Calculations on a (010) film of Ni2GeSi (about 12 Å thick (on the ordered crystal's own axes), with Sn for the outermost Ge) with PBE yield a work function Φ of 4.13 eV.
Calculations on face-centered cubic Cu (110) (film 8.7 angstroms in thickness) with SCAN yield a work function Φ of 4.40 eV. When it is measured, the work function is 4.5 eV (single crystal, (110) face, angle-resolved photoemission).
With PBEsol, we obtain for orthorhombic HfIn (010) (#62) (film 4.1 angstroms in thickness) (remark: doubtful) a work function Φ of 4.05 eV.
Calculations on rhombohedral In<sub>2</sub>PAs (11-20) (#166) (film 5.9 angstroms in thickness) with r2SCAN yield a work function Φ of 4.69 eV.